Computed values

## Al(CH2CHCH2)(CH3) adsorbed on Al-terminated Ni2Al3(10-11)
rev-vdW-DF2 results
shortest adsorbate-surface Al-Al bond length: 2.57 angstrom
nearest-neighbour C_ads–Al_surf distance: 2.05 angstrom
length of the C–C bond in the adsorbed state: 1.54 angstrom
maximum Al-C bond length within the adsorbate: 2.30 angstrom

## a-InGaZnO4 (low density, 5.53 g/cc), Zn atom (bonded to 5 O; 3.35 Å from the defect) at an O vacancy with one H 2.2 Å away (charge -1; as H on metal; the missing O was bonded to 2 In and 1 Ga; the metals nearest to the vacant site are In at 1.4 Å, In at 1.9 Å, Ga at 2.9 Å, Zn at 3.0 Å and Ga at 3.1 Å)
HSE06 on r²SCAN geometries results
remark: such values missed their lab check; a learned potential made the glass; it may ionize in a larger cell; metals trap two of the electrons, and in HSE06 such forms are almost never as stable as charge +1
C_Q(⁶⁷Zn): -15.6 MHz

## pristine wurtzite ZnO(10-10), surface Zn atom (bonded to 3 O, and to Cl of the adsorbate; 0.2 Å below the adsorbate-free surface's top heavy atom; one of 2 alike) beside reacted BCl3 (split into BCl2 (on O and Zn) and Cl (on Zn)), surface concentration Γ = 0.75 nm⁻²
PBEsol ΔSCF on r²SCAN+rVV10 geometries results
remark: its lab check passed, but had no case like this; its calibration, in a metal, may not carry over; other products may be lower
Zn 2p3/2 BE (vs. E_vac of the adsorbate-free surface, one-point calibration to experiment): 1026.67 eV

## reaction Ti(CH3CH(CH3)O)4* → Ti(CH3CH(CH3)O)3* + CH3CH(CH3)O* on Si-terminated C54-TiSi2(111) precovered with 7.7 Cl per nm², A = 1.82 nm²
harmonic transition-state theory on optB88-vdW//rev-vdW-DF2 results
remark: the same calculation in rev-vdW-DF2 missed its lab check on clean surfaces' barriers; the surface itself rearranges; the layer rearranges into a higher form than its reference, and a lower one may exist; may include a further rebuilding of the surface; any barrier to entering the layer is left out; may be too fast, as any rise to the separated fragments isn't counted
log10 of the reactive sticking coefficient at 300 °C, neglecting site blocking by the layer: -9.7

## MoC [P-6m2], Ag on Mo's site, rich limits set by the pure elements or spontaneous vacancies, ignoring other compounds
PBEsol on r²SCAN geometries results
remark: not checked against measurements
dissolution energy of Ag from bulk Ag (Mo-rich): 5.08 eV
dissolution energy of Ag from bulk Ag (C-rich): 4.63 eV

## amorphous indium-zinc oxide (1:5 In:Zn), O atom (bonded to 4 Zn; 3.78 Å from the defect) at an O vacancy (charge +2; the missing O was bonded to 3 In and 1 Zn; nearest metals In at 2.3 Å, In at 2.4 Å, In at 2.7 Å, Zn at 2.8 Å and Zn at 3.2 Å)
r2SCAN results
remark: not checked against measurements; a learned potential made the glass; without the cell's charged background, about 0.2 eV higher per unit of positive charge; with the core hole its sign may differ
initial-state O 1s core-level shift (CLS) from the mean O binding energy in the defect-free film: 0.34 eV
O 1s binding energy shift without final-state effects, relative to the same atom in the absence of the defect: -0.02 eV

## the reaction 5 Ti(CH3)2Cp2(g) + 13 SiH3N(CH3)2(g) → Ti5Si3(s) + 10 cyclo[CH(SiH3)CHCHCHCH](g) + 13 CH3NCH2(g) + 5 C2H4(g) + 16 H2(g)
ωB97M(2) with measured sublimation enthalpies and rev-vdW-DF2's formation energy of the solid results
remark: the same calculation in ωB97M-V missed its lab check
ΔH_r at 298 K: 25.33 eV

## HfO2 [Pca21], F on O's site next to Ti on Hf's site, charge +2, spin 1/2, on the O site with 3 Hf at a mean 2.10 Å, about C1 symmetry, nucleus: Ti with 6 O at 1.88 to 2.10 Å and 1 F at 2.47 Å, part of the defect, 2.1 Å from the atom with the most spin
r²SCAN on HSE06 geometries results
remark: transition-metal guests' couplings missed their lab check; much of the isotropic part may be the PAW potential's error; the electron may be partly the host's own; the orbital term is left out, and may be large; in a test radical the isotropic part was over 25% off the all-electron value
isotropic part of the ⁴⁷Ti hyperfine tensor: 6.49 MHz

## CHCHC* dissociating to CHC* + CH* on Mo/Si-terminated tetragonal MoSi2 (110)
r²SCAN+rVV10//rev-vdW-DF2 results
remark: not checked against measurements
reaction energy relative to isolated adsorbed species, without coadsorbate interactions: 0.15 eV

## cleavage of the Si–Si bond in the Si cluster model SiF3-SiH2SiH3 by aqueous F⁻, associative pathway, 3 additional explicit waters, etchant concentration 1 mol/L
r²SCAN-D4/SMD//B3LYP-D4 results
remark: this method missed its lab check; no saddle was found, so a constrained structure stands in for it
Gibbs free energy change at 25 °C from the separated reactants to transition state 1 (Si-F bond-forming step): 22.9 kJ/mol

## the reaction Ru(Me-amd)2(CO)2* → Ru(CH3NC(CH3)NCH2)(Me-amd)(CO)2* + H* on Ru(0001) precovered with 3.8 NH per nm², 1.59 nm² cell, Me-amd: N,N'-dimethylacetamidinate
harmonic transition-state theory on RPBE//rev-vdW-DF2 results
remark: may be too fast, as any rise to the separated fragments isn't counted
log10 of the reactive sticking coefficient at 300 °C, neglecting site blocking by the layer: -21.0

## amorphous 2:1:3 indium-gallium-zinc oxide, O atom (bonded to 3 In and 1 Zn; 3.84 Å from the defect) at an O vacancy (charge +2; the missing O was bonded to 2 In and 2 Zn; nearest metals In at 2.4 Å, In at 2.4 Å, Zn at 2.6 Å, Zn at 3.4 Å and Zn at 3.5 Å)
r2SCAN results
remark: not checked against measurements; a learned potential made the glass; without the cell's charged background, about 0.2 eV higher per unit of positive charge; with the core hole its sign may differ
initial-state O 1s core-level shift (CLS) from the mean O binding energy in the defect-free film: 0.11 eV
O 1s binding energy shift without final-state effects, relative to the same atom in the absence of the defect: 0.16 eV

## HfSi2 [Cmcm, No. 63], C49 structure, axes c < a < b, in tension along [001], other stresses relaxed
PBEsol results
remark: past the first instability in r2SCAN
Cauchy stress at 22.5% tensile strain: 24.1 GPa

## (101) surface of α-cristobalite SiO2 with 4.9 Q³ silanols/nm², band of the antisymmetric deformation of CH3 bonded to Si (6 modes per cell) at the reacting site before the step O-SiMe3* + SiH2Cl2 → O-SiH2Cl* + SiMe3Cl (earlier: SiMe3(NMe2) binds at O-H and loses NMe2 as HNMe2), simulation cell of 1.6 nm²
PBEsol results
remark: not checked against measurements
IR intensity per cell with the field normal to the surface: 10 km/mol

## surface reaction CH2OH* → CH2* + OH* on η2 CuAl(001) (Al/Cu termination, b < c < a setting)
harmonic transition-state theory on r²SCAN+rVV10//rev-vdW-DF2 results
remark: the same calculation in rev-vdW-DF2 missed its lab check on barriers
log₁₀ of the forward rate constant k_f (s⁻¹) at 200 °C: 7.4
log₁₀ of the forward rate constant k_f (s⁻¹) at 300 °C: 8.6
log₁₀ of the forward rate constant k_f (s⁻¹) at 400 °C: 9.5
log10 of the reverse reaction rate per site in s⁻¹ at unit coverages and 300 °C: -1.0

## Ni on Si's site near the interface of pseudomorphic Si0.75Ge0.25 on Si(001), d = 2.1 Å from interface 1 into Si0.75Ge0.25, NN: 4 Si
HSE06 results
remark: one site in one model; one charge is only metastable
energy of the +1/0 transition level relative to the valence-band edge of Si0.75Ge0.25: -0.18 eV
(+1/0) charge transition level below the CBM of Si0.75Ge0.25: 1.10 eV
trap energy E_T − E_V for the +1/0 transition, referenced to the Si valence band: 0.08 eV
E_CBM(Si) − ε(+1/0): 1.05 eV